First-principles data

rev-vdW-DF2 run on the reaction cyclo[C(CHCH)CH(O)CHCHCHCH]* → cyclo[C(CHC)CH(O)CHCHCHCH]* + H* on Ru(10-15) (remark: this method missed its lab check) finished: activation energy (E_a) relative to the adsorbed reactant state = 0.05 eV
rev-vdW-DF2 run on AlI3(ads) → AlI2(ads) + I(ads) on the Mo(111) surface (remark: this method missed its lab check; it probably has a faster way to split) finished: activation energy (E_a) relative to the adsorbed reactant state = 0.06 eV, transition-state energy relative to the gas-phase reactant = -4.58 eV